Crystal  Space group  Case  Method  Remark  Result
PdPt₃Hf₂  -  (110) film, about 7 Å thick, with Ni for the outermost Pd  PBEsol  -  average nearest-neighbour interatomic distance 2.671 Å; thickness d from the bottommost to the topmost atom 4.707 Å; separation between a replacement atom and the closest atom in the rest of the thin film 2.573 Å
In₅N₂P₃(010) slab  No. 8  7.8 Å film  r²SCAN+D4  -  electron affinity 4.31 eV
Ti2MoGe6  C222  (001) surface, 6.7 Å film  HSE06  -  calculated bandgap energy 0.00 eV
In₂Al₂Mo₂Sc  No. 44  -  r2SCAN  -  V/N 18.3 Å³ per atom
V₂Nb₂CN₃(112̄0) slab  No. 156  5.8 Å film  HSE06  doubtful: the cells may be in different spin or electronic states, so their differences needn't come from the stated change  WF 3.60 eV
Sc₃TeSe(010) slab  No. 11  5.8 Å film  r2SCAN  doubtful: the cell's symmetry or starting geometry may have kept it from a lower structure  near-Fermi-level density of states (DOS, window half-width ≈ 0.2 eV) 1.232 states/eV per atom
Ge2AlTaO6  R3  sheet, 2 layers  mTASK  -  calculated bandgap energy 3.37 eV
AlInTe₃  No. 160  -  LDA  doubtful: the result may have an error that comes from the set-up or the analysis  near-Fermi-level density of states (DOS, window half-width ≈ 0.4 eV) 0.367 states/eV per atom
ThNa₂F₆(112̄0) slab  No. 162  5.6 Å film  HSE12+SOC  -  calculated minimum direct energy gap 8.424 eV
Co₃Rh  No. 221  -  PBEsol+SOC  -  magnetic moment 1.36 μB/atom
Ga₅InN₅As  No. 8  neutral Vac_N (site 4 of 5), 36-atom cell  r²SCAN+D3(BJ)-ATM  -  near-Fermi-level density of states (DOS, window half-width ≈ 0.4 eV) 0.106 states/eV per atom
SnZnRhRu(110) slab  No. 216  8.7 Å film  SOGGA  doubtful: it includes the strain energy of another functional's geometry  surface formation energy 1.97 J/m2
SnSe₃(100) slab  No. 11  11.2 Å film  LDA  -  calculated minimum direct energy gap 0.385 eV
Rh₃V₂Mg  No. 123  -  HSE12  -  calculated bandgap energy 0.00 eV
L10 NiFe  P4/mmm  V substituting for Ni, 12.5% V  PBEsol  doubtful  near-Fermi-level density of states (DOS, window half-width ≈ 0.4 eV) 0.944 states/eV per atom; electron spin polarization in an energy window around EF -22.79 %; total spin moment ms of the cell 21.48 μ_B; maximum spin magnetic moment on a single atom 2.376 μ_B
Hf6O  R-3  neutral Hf vacancy, 28-atom cell, O-rich  HSE06  doubtful: it includes the strain energy of another functional's geometry  E_f 2.25 eV
InZnBa₂  -  (110) film, about 14 Å thick, with Y for the outermost Ba  r2SCAN  -  WF 3.54 eV
CsICl₆(112̄0) slab  No. 166  20.0 Å film  LDA  -  surface formation energy 0.10 J/m2
Ti2V2GaS8  Imm2  (110) surface, 9.7 Å film  HISS  doubtful  electron affinity 5.08 eV
Mo2Mn2VCo  C2/m  -  PET-OMat-S (machine-learned potential)  -  formation energy from the elements -0.10 eV per atom
CuMn₃O₄  No. 69  -  SevenNet-l3i5 (machine-learned potential)  doubtful: the cell and its end members may not have kept one structure  mixing enthalpy with respect to P42/mmc CuO and P42/mmc MnO -39.15 meV atom⁻¹
Al₈IrTi₂  No. 123  -  PBEsol+DMFT  -  calculated bandgap energy 0.00 eV
BiSbSTe₂  No. 8  sheet, 2 layers  rSCAN  -  calculated minimum direct energy gap 0.591 eV
Cu₂GeS₃  No. 43  Se_S (site 1 of 3), 1 in 12  r2SCAN  -  substitution energy 0.36 eV